DFT-HSE06 run on intermetallic TaRh2 [I41/amd] (remark: doubtful: it includes the strain energy of another functional's geometry) finished: formation energy = -0.79 eV/atom
DFT-r2SCAN run on magnesium rhodium arsenide (Mg4Rh7As6) [Im-3m], manganese-on-magnesium substitution, 1 out of 8 finished: density of states within about 0.4 eV of the Fermi level = 0.339 states/eV per atom, spin polarisation near the Fermi level = -0.97 %, net spin moment of the cell = 4.344 μB, largest spin moment on one atom = 4.405 μB
DFT-HSE06 run on strontium lead selenide (SrPb2Se3) [C2/m] finished: lattice constant a = 7.608 Å, lattice constant b = 4.393 Å, lattice constant c = 10.78 Å, density = 6.814 g/cm³, mean distance to the nearest neighbour = 3.104 Å, mean distance from Se to its 6 nearest neighbours = 3.108 Å
PET-OMAD-S (machine-learned potential) run on intermetallic Sc4HfCu5 [P4/mmm] finished: volume = 16.5 Å³/atom
optPBE-vdW run on ruthenium nickel silicide (RuNi3Si4) [R3], neutral interstitial oxygen, 32-atom supercell finished: density of states within about 0.4 eV of the Fermi level = 0.268 states/eV per atom
HISS run on FeINaO6 [P312] finished: hole mass (harmonic mean over directions) = 2.097 m_e, largest spin moment on one atom = 1.918 μB
DFT-r2SCAN run on BiSSeTl [R3m], lead-on-thallium substitution, 1 out of 7 (remark: doubtful) finished: substitution energy = 0.63 eV
DFT-HSE06 run on intermetallic Sr2Ca6Ir [Fm-3m] (remark: doubtful: it includes the strain energy of another functional's geometry) finished: formation energy = -0.13 eV/atom
DFT-HSE06 run on Pb2FeTaO6 [I4/m] (remark: not the ground state) finished: calculated band gap = 2.60 eV
DFT-r2SCAN run on La3Pt3P2, (001) film, about 8 Å thick (on the ordered crystal's own axes), with Au for the outermost Pt finished: density of states within about 0.2 eV of the Fermi level = 0.475 states/eV per atom
BEEF-vdW run on intermetallic V2MoIr [Fm-3m], zirconium-on-vanadium substitution, 1 out of 16 finished: substitution energy = 0.15 eV
DFT-HSE06 run on intermetallic Fe3Co4, (001) thin film, ~10 Å thick ({100} of the parent cubic lattice), outermost Co replaced by Pd finished: net magnetic moment = 1.97 μB/atom
DFT (LDA) run on Mg3S7SeZn5 [P3m1], cadmium-on-zinc substitution (site 5 of 5), 1 out of 15 finished: calculated widest gap near the Fermi level = 1.776 eV, calculated gap between filled and empty levels = 1.776 eV
optB86b-vdW run on strontium copper bismuth sulfide (SrCuBiS3) [P21/m], (010) face, d_slab = 7.9 Å (remark: doubtful: it includes the strain energy of another functional's geometry) finished: surface energy = 0.71 J/m2
HISS run on platinum telluride (PtTe5) [P2/m], (100) face, d_slab = 20.4 Å (remark: doubtful: it includes the strain energy of another functional's geometry) finished: surface energy = 0.28 J/m2
DFT-HSE06 run on AlAs2Ga5PSb3 [Cm] finished: mean distance from Ga to its 4 nearest neighbours = 2.540 Å, mean distance from Al to its 4 nearest neighbours = 2.575 Å